Calculated properties

| crystal | space group | system | theory | remark | result |
|---|---|---|---|---|---|
| GaAs | F-43m | P on As's site at the As core of the 90° Shockley partial, Burgers vector 1/6⟨112⟩, line along ⟨110⟩, glide plane (111), core structure: glide set, with the double-period reconstruction, one defect per 16.0 Å of line | r2SCAN meta-GGA | this method missed its lab check in Si | binding energy to the dislocation (positive if they attract, charge 0) 0.15 eV |
| AlN | P6₃mc | carbon on the nitrogen site at the undissociated basal-plane screw dislocation, Burgers vector 1/3⟨11-20⟩, line along ⟨11-20⟩, core structure: shuffle set, in the middle of a six-membered ring, one defect per 12.4 Å of line | r2SCAN meta-GGA | this method missed its lab check in Si | binding energy to the dislocation (positive if they attract, charge -1) 0.75 eV; binding energy to the dislocation (positive if they attract, charge +1) 1.97 eV; binding energy to the dislocation (positive if they attract, charge 0) 1.40 eV |
| SiC | F-43m | lithium interstitial at the C-core 30-degree Shockley partial, Burgers vector 1/6⟨112⟩, line along ⟨110⟩, glide plane (111), core structure: glide set, with its core atoms paired along the line, one defect per 12.3 Å of line | HSE06 on r²SCAN geometries | the same calculation in r2SCAN missed its lab check in Si | binding energy to the dislocation (positive if they attract, charge +1) 0.46 eV |
| W | Im-3m | Mg substituting for W at a ⟨100⟩ edge dislocation, dislocation with b = ⟨100⟩ lying along ⟨011⟩ in the (011) slip plane, defect–image distance 8.9 Å along the line | DFT (PBEsol) | the same calculation in r2SCAN missed its lab check | binding energy to the dislocation (positive if they attract) 1.15 eV |
| Ge | Fd-3m | gold on the germanium site at the undissociated screw dislocation, Burgers vector 1/2⟨110⟩, line along ⟨110⟩, core structure: glide set, reconstructed with a double period, one defect per 16.1 Å of line | dielectric-dependent r²SCAN hybrid on r²SCAN geometries | the same calculation in r2SCAN missed its lab check in Si; an electronic state is unsure | binding energy to the dislocation (positive if they attract, charge -1) 1.45 eV |
| Si | Fd-3m | interstitial As at the Lomer edge dislocation, Burgers vector 1/2⟨110⟩, line along ⟨110⟩, glide plane (001), core structure: 5/7 ring, one defect per 15.4 Å of line | dielectric-dependent r²SCAN hybrid on r²SCAN geometries | the same calculation in r2SCAN missed its lab check; the crystal between the cell's cores is strongly sheared | binding energy to the dislocation (positive if they attract, Fermi level at mid-gap, charge -1 at the core and 0 in the bulk) 3.26 eV |
| GaSb | F-43m | S_Sb at the Ga core of the 90° Shockley partial dislocation, Burgers vector 1/6⟨112⟩, line along ⟨110⟩, glide plane (111), core structure: glide set, with the double-period reconstruction, one defect per 17.3 Å of line | HSE06 on r²SCAN geometries | the same calculation in r2SCAN missed its lab check in Si; includes the potential of a charged line, which depends on the cell; an electronic state is unsure | binding energy to the dislocation (positive if they attract, charge +1) 0.69 eV |
| C | Fd-3m | interstitial N at the 30° Shockley partial, Burgers vector 1/6⟨112⟩, line along ⟨110⟩, glide plane (111), core structure: glide set, with its core atoms paired along the line, one defect per 10.1 Å of line | r2SCAN meta-GGA | this method missed its lab check in Si | binding energy to the dislocation (positive if they attract, charge 0) 4.34 eV; binding energy to the dislocation (positive if they attract, charge +1) 4.85 eV; binding energy to the dislocation (positive if they attract, charge -1) 5.24 eV |
| InP | F-43m | P vacancy sitting at the P core of the perfect 60° dislocation, Burgers vector 1/2⟨110⟩, line along ⟨110⟩, glide plane (111), core structure: glide set, with a 5/7 ring and a single period, one defect per 16.7 Å of line | HSE06 on r²SCAN geometries | the same calculation in r2SCAN missed its lab check in Si; includes the potential of a charged line, which depends on the cell | binding energy to the dislocation (positive if they attract, charge +1) 2.18 eV; binding energy to the dislocation (positive if they attract, charge -1) 2.14 eV |
| GaP | F-43m | Si_Ga at the P core of the 30° Shockley partial dislocation, Burgers vector 1/6⟨112⟩, line along ⟨110⟩, glide plane (111), core structure: glide set, with its core atoms paired along the line, one defect per 15.4 Å of line | HSE06 on r²SCAN geometries | the same calculation in r2SCAN missed its lab check in Si; the core shifts or is rebuilt, so it depends on the defects' spacing; includes the potential of a charged line, which depends on the cell | binding energy to the dislocation (positive if they attract, Fermi level 0.36 eV above the valence band) 0.09 eV; binding energy to the dislocation (positive if they attract, Fermi level 1.34 eV above the valence band) 0.71 eV |
| AlSb | F-43m | substitutional O on the Sb site at the Sb-core 90° Shockley partial, Burgers vector 1/6⟨112⟩, line along ⟨110⟩, glide plane (111), core structure: glide set, with the double-period reconstruction, one defect per 17.5 Å of line | HSE06 on r²SCAN geometries | the same calculation in r2SCAN missed its lab check in Si; includes the potential of a charged line, which depends on the cell | binding energy to the dislocation (positive if they attract, charge -1) 2.40 eV |
| Fe | Im-3m | Ni on Fe's site at the 1/2⟨111⟩ edge dislocation, Burgers vector 1/2⟨111⟩, line along ⟨112⟩, glide plane (110), one defect per 7.0 Å of line | RPBE | the same calculation in r2SCAN missed its lab check; functionals differ widely in iron | binding energy to the dislocation (positive if they attract) 0.14 eV |